{"formula": "gas-phase reaction GeH3(NEtMe) → GeH2(NEtMe) + H", "xc": "PBE0-D3(BJ)", "initial-state Ge-H bond length for the ligand that is lost [Å]": 1.543, "summed Wiberg-Mayer bond order to the departing ligand": 0.91, "relaxed force constant of the cleaved bond, before cleavage [N/m]": 249, "net charge on the dissociating ligand in the undissociated reactant from Bader analysis [e]": -0.37, "De to unrelaxed fragments [kJ mol⁻¹]": 338}